## Zr2SiGe (Pmc2_1), 1/1 superlattice
PET-MAD-S 1.6 (machine-learned potential) results
Debye temperature from elastic wave velocities: 431.8 K

## RuOsN4 (P2/m), 1/1 superlattice
PET-OMat-S (machine-learned potential) results
Debye temperature from elastic wave velocities: 639.0 K

## PbBa4P (P4/mmm)
HSE06 results
Debye temperature from elastic wave velocities: 144.3 K

## GaInAs2 (P3m1), 3/3 superlattice
MACE-MPA-0+D3(BJ) (machine-learned potential) results
Debye temperature from elastic wave velocities: 242.2 K

## IrCoLiSi (R-3m), 2/2 superlattice
r²SCAN results
Debye temperature from elastic wave velocities: 514.1 K

## Pt2Ge2TeSe (P2_1), 2/2 superlattice
PET-MAD-S 1.6 (machine-learned potential) results
Debye temperature from elastic wave velocities: 310.0 K

## CsRbMgCdSb2 (Pmm2), 1 + 1 superlattice
r²SCAN results
Debye temperature from elastic wave velocities: 157.8 K

## Pt2NbHfSi2 (Pmn2_1)
PET-MAD-S 1.6 (machine-learned potential) results
Debye temperature from elastic wave velocities: 335.9 K